Calculated properties

AgAlTe2(110) (I-42d)/ZnTe(110) (F-43m) interface / r2SCAN+rVV10 with HSE06 band edges / valence band offset E_v(AgAlTe2) − E_v(ZnTe): -0.0142 eV / conduction band offset E_c(AgAlTe2) − E_c(ZnTe): -0.0860 eV
Aea2 Si2CN4(100) on F-43m CdSe(110) / r2SCAN+rVV10 with HSE06 band edges / valence band offset E_v(Si2CN4) − E_v(CdSe): -1.40 eV / conduction band offset E_c(Si2CN4) − E_c(CdSe): 2.98 eV
Li2PdO2(001) (Immm)/Bi2GeTe4(0001) (R-3m) interface / r2SCAN+rVV10 with HSE06 band edges / valence band offset E_v(Li2PdO2) − E_v(Bi2GeTe4): -0.296 eV / conduction band offset E_c(Li2PdO2) − E_c(Bi2GeTe4): 2.61 eV
SrHBr(001) (P4/nmm)/RuSb2(101) (Pnnm) interface / r2SCAN+rVV10 with HSE06 band edges / valence band offset E_v(SrHBr) − E_v(RuSb2): -2.37 eV / conduction band offset E_c(SrHBr) − E_c(RuSb2): 1.88 eV
GaP(100) (F-43m)/ZrO2(100) (P42/nmc) interface / r2SCAN+rVV10 with HSE06 band edges / valence band offset E_v(GaP) − E_v(ZrO2): 3.46 eV / conduction band offset E_c(GaP) − E_c(ZrO2): -0.0241 eV
ScAlN2(110) (Pmc21) [wurtzite (10-10)]/AlSb(110) (F-43m) interface / r2SCAN+rVV10 with HSE06 band edges / valence band offset E_v(ScAlN2) − E_v(AlSb): -2.25 eV / conduction band offset E_c(ScAlN2) − E_c(AlSb): 0.406 eV
BaAgSb(10-10) (P63/mmc)/CaO(100) (Fm-3m) interface / r2SCAN+rVV10 with HSE06 band edges / valence band offset E_v(BaAgSb) − E_v(CaO): 2.52 eV / conduction band offset E_c(BaAgSb) − E_c(CaO): -2.43 eV
RuAl2(001) (Fddd)/Cu2WS4(001) (I-42m) interface / r2SCAN+rVV10 with HSE06 band edges / valence band offset E_v(RuAl2) − E_v(Cu2WS4): 1.60 eV / conduction band offset E_c(RuAl2) − E_c(Cu2WS4): -0.107 eV
AgSbF6(110) (Ia-3)/YPtSb(110) (F-43m) interface / r2SCAN+rVV10 with HSE06 band edges / valence band offset E_v(AgSbF6) − E_v(YPtSb): -3.12 eV / conduction band offset E_c(AgSbF6) − E_c(YPtSb): -0.426 eV
MgBe2N2(10-11) (P-3m1)/TiO2(100) (P42/mnm) interface / r2SCAN+rVV10 with HSE06 band edges / valence band offset E_v(MgBe2N2) − E_v(TiO2): 1.69 eV / conduction band offset E_c(MgBe2N2) − E_c(TiO2): 3.74 eV
BaF2(110) (Fm-3m)/LuNiSb(110) (F-43m) interface / r2SCAN+rVV10 with HSE06 band edges / valence band offset E_v(BaF2) − E_v(LuNiSb): -5.89 eV / conduction band offset E_c(BaF2) − E_c(LuNiSb): 2.60 eV
PrBr3(10-11) (P63/m)/GaAs(100) (F-43m) interface, fit 4 / r2SCAN+rVV10 with HSE06 band edges (remark: 4f levels left out) / valence band offset E_v(PrBr3) − E_v(GaAs): -2.73 eV / conduction band offset E_c(PrBr3) − E_c(GaAs): 0.273 eV
BAs(110) (F-43m)/GaSb(110) (F-43m) interface / r2SCAN+rVV10 with HSE06 band edges / valence band offset E_v(BAs) − E_v(GaSb): -0.332 eV / conduction band offset E_c(BAs) − E_c(GaSb): 0.808 eV
SrN2O6(111) (Pa-3)/Ge(111) (Fd-3m) interface, fit 3 / r2SCAN+rVV10 with HSE06 band edges / valence band offset E_v(SrN2O6) − E_v(Ge): -5.12 eV / conduction band offset E_c(SrN2O6) − E_c(Ge): -0.0131 eV
F-43m CdS(110) on P63/mmc AgCoO2(10-10) / r2SCAN+rVV10 with HSE06 band edges / valence band offset E_v(CdS) − E_v(AgCoO2): -0.239 eV / conduction band offset E_c(CdS) − E_c(AgCoO2): -0.924 eV
R-3 MgTiO3(10-14) on Pm-3m BaSnO3(110) / r2SCAN+rVV10 with HSE06 band edges / valence band offset E_v(MgTiO3) − E_v(BaSnO3): -0.178 eV / conduction band offset E_c(MgTiO3) − E_c(BaSnO3): 2.50 eV
I4/mcm BaTe2(101) on Pmn21 Cu2CdSiS4(110) / r2SCAN+rVV10 with HSE06 band edges / valence band offset E_v(BaTe2) − E_v(Cu2CdSiS4): 0.656 eV / conduction band offset E_c(BaTe2) − E_c(Cu2CdSiS4): -0.621 eV
YAlO3(110) (Pnma)/Al2O3(01-12) (R-3c) interface / r2SCAN+rVV10 with HSE06 band edges / valence band offset E_v(YAlO3) − E_v(Al2O3): -0.426 eV / conduction band offset E_c(YAlO3) − E_c(Al2O3): -1.27 eV
Fm-3m Cs2PtCl6(111) on R-3m BaNiF6(11-20) / r2SCAN+rVV10 with HSE06 band edges / valence band offset E_v(Cs2PtCl6) − E_v(BaNiF6): 2.66 eV / conduction band offset E_c(Cs2PtCl6) − E_c(BaNiF6): 1.83 eV
Ca4As2O(001) (I4/mmm)/BaGeF6(10-10) (R-3m) interface / r2SCAN+rVV10 with HSE06 band edges / valence band offset E_v(Ca4As2O) − E_v(BaGeF6): 7.11 eV / conduction band offset E_c(Ca4As2O) − E_c(BaGeF6): 0.419 eV
WS2(0001) (P63/mmc)/Ca3GeO(011) (Imma) interface / r2SCAN+rVV10 with HSE06 band edges / valence band offset E_v(WS2) − E_v(Ca3GeO): -1.08 eV / conduction band offset E_c(WS2) − E_c(Ca3GeO): -0.183 eV
Fm-3m NiO(100) on F-43m AlAs(110), fit 2 / r2SCAN+rVV10 with HSE06 band edges / valence band offset E_v(NiO) − E_v(AlAs): -1.48 eV / conduction band offset E_c(NiO) − E_c(AlAs): 1.17 eV
Fm-3m PbSe(100) on P42/mnm MgSb2O6(100) / r2SCAN+rVV10 with HSE06 band edges / valence band offset E_v(PbSe) − E_v(MgSb2O6): 2.94 eV / conduction band offset E_c(PbSe) − E_c(MgSb2O6): -0.0173 eV
HfO2(100) (Pca21)/Ca3VN3(100) (Cmcm) interface / r2SCAN+rVV10 with HSE06 band edges / valence band offset E_v(HfO2) − E_v(Ca3VN3): -4.35 eV / conduction band offset E_c(HfO2) − E_c(Ca3VN3): -0.221 eV
YNiSb(110) (F-43m)/Bi2In4S9(001) (P21/m) interface / r2SCAN+rVV10 with HSE06 band edges / valence band offset E_v(YNiSb) − E_v(Bi2In4S9): 1.61 eV / conduction band offset E_c(YNiSb) − E_c(Bi2In4S9): -0.292 eV
F-43m InSb(110) on F-43m InP(110) / r2SCAN+rVV10 with HSE06 band edges / valence band offset E_v(InSb) − E_v(InP): 0.528 eV / conduction band offset E_c(InSb) − E_c(InP): -0.765 eV
Bi2O3(10-1) (P21/c)/Cu3TaS4(100) (P-43m) interface / r2SCAN+rVV10 with HSE06 band edges / valence band offset E_v(Bi2O3) − E_v(Cu3TaS4): -0.701 eV / conduction band offset E_c(Bi2O3) − E_c(Cu3TaS4): -0.488 eV
P-4m2 InGaSb2(100) [zincblende (110)] on Fm-3m MgO(100), fit 2 / r2SCAN+rVV10 with HSE06 band edges / valence band offset E_v(InGaSb2) − E_v(MgO): 2.25 eV / conduction band offset E_c(InGaSb2) − E_c(MgO): -4.33 eV
F-43m SiGe(110) on R-3c InF3(01-12) / r2SCAN+rVV10 with HSE06 band edges / valence band offset E_v(SiGe) − E_v(InF3): 5.57 eV / conduction band offset E_c(SiGe) − E_c(InF3): 0.137 eV
CuGaS2(110) (I-42d)/HgCdTe2(112) (P-4m2) [zincblende (110)] interface / r2SCAN+rVV10 with HSE06 band edges / valence band offset E_v(CuGaS2) − E_v(HgCdTe2): -0.401 eV / conduction band offset E_c(CuGaS2) − E_c(HgCdTe2): 1.35 eV
Be2C(111) (Fm-3m)/LaYO3(110) (Pnma) interface / r2SCAN+rVV10 with HSE06 band edges / valence band offset E_v(Be2C) − E_v(LaYO3): 3.67 eV / conduction band offset E_c(Be2C) − E_c(LaYO3): -0.773 eV
Pr2O2Te(101) (I4/mmm)/HfO2(111) (Fm-3m) interface / r2SCAN+rVV10 with HSE06 band edges (remark: 4f levels left out) / valence band offset E_v(Pr2O2Te) − E_v(HfO2): 4.37 eV / conduction band offset E_c(Pr2O2Te) − E_c(HfO2): 1.18 eV